- Pt2NiGe [Fmmm], (010) surface, ending in half a plane of Pt over Ni: DFT-r2SCAN mean in-plane tensile surface stress 0.2 N/m
- TbNbO4 [C2/c], (010) surface, ending in 2 O over Tb: DFT-r2SCAN (remark: 4f levels left out) mean in-plane tensile surface stress 1.2 N/m